Calculated properties

MgHfAgZn [#216]; hybrid DFT (HSE06); lowest ω<sub>opt</sub>(Γ) (< 0 if imaginary): 114.9 cm^-1
Ag7Si [Fm-3m]; DFT (r2SCAN); lowest ω<sub>opt</sub>(Γ) (< 0 if imaginary): 16.38 cm^-1
Zr<sub>3</sub>PtCu<sub>2</sub>Al<sub>3</sub> [#189]; EAM (force field) (remark: doubtful: it relaxed to a cell whose proportions differ from the given one's by over 8%); lowest ω<sub>opt</sub>(Γ) (< 0 if imaginary): 62.54 cm^-1
ZrAu<sub>2</sub> [#139]; DFT-PBEsol; lowest ω<sub>opt</sub>(Γ) (< 0 if imaginary): 106.4 cm^-1
NaAlAsH [#186], at 12 gigapascals; PBEsol+D3(BJ)-ATM; lowest ω<sub>opt</sub>(Γ) (< 0 if imaginary): 98.07 cm^-1; average high-frequency dielectric constant: 7.399; direction-averaged n(0): 2.720; optical anisotropy Δn (n<sub>e</sub> − n<sub>o</sub>): -0.347
Hg3Zn4Te7 [I-4m2]; Stillinger-Weber (force field); lowest ω<sub>opt</sub>(Γ) (< 0 if imaginary): 24.00 cm^-1
Sn<sub>3</sub>S<sub>3</sub>Se<sub>2</sub>Te [#156]; r2SCAN+rVV10; lowest ω<sub>opt</sub>(Γ) (< 0 if imaginary): 17.51 cm^-1
LuAlWO6 [P312]; DFT (r2SCAN); lowest ω<sub>opt</sub>(Γ) (< 0 if imaginary): 121.9 cm^-1; average lattice thermal conductivity at 300 K: 7.269 W m⁻¹ K⁻¹; κ<sub>L</sub>,c(300 K): 7.128 W m⁻¹ K⁻¹; average lattice thermal conductivity of the isotopically pure crystal at 300 K: 7.284 W m⁻¹ K⁻¹
Ca<sub>3</sub>GeO [#74]; vdW-DF-cx; lowest ω<sub>opt</sub>(Γ) (< 0 if imaginary): 21.69 cm^-1
PrAgGa<sub>2</sub>Al [#119]; PET-OMat-S (machine-learned potential); lowest ω<sub>opt</sub>(Γ) (< 0 if imaginary): 60.28 cm^-1
MgAgAs [#129], same cell size and shape as MgAgSb; PET-MAD-S 1.6 (machine-learned potential); lowest ω<sub>opt</sub>(Γ) (< 0 if imaginary): -61.61 cm^-1
Ti2ZnGe3 [Amm2], +1% biaxial strain in the (100) plane; DFT (r2SCAN); lowest ω<sub>opt</sub>(Γ) (< 0 if imaginary): 85.49 cm^-1
Au<sub>2</sub>InAlS<sub>2</sub>Se<sub>2</sub> [#5], -1% equibiaxial strain in (010); DFT (r2SCAN); lowest ω<sub>opt</sub>(Γ) (< 0 if imaginary): 22.10 cm^-1; average high-frequency dielectric constant: 6.877; direction-averaged n(0): 2.622
CaRuAl<sub>2</sub> [#123]; PET-OMAD-S (machine-learned potential); lowest ω<sub>opt</sub>(Γ) (< 0 if imaginary): 144.4 cm^-1
In<sub>3</sub>Al<sub>2</sub>AsSb<sub>4</sub> [#160], +2% (10-10) biaxial strain, out-of-plane dimension fixed; DFT (r2SCAN); lowest ω<sub>opt</sub>(Γ) (< 0 if imaginary): 30.10 cm^-1
Co<sub>3</sub>PtNi<sub>2</sub> [#156]; DFT (r2SCAN); lowest ω<sub>opt</sub>(Γ) (< 0 if imaginary): 60.32 cm^-1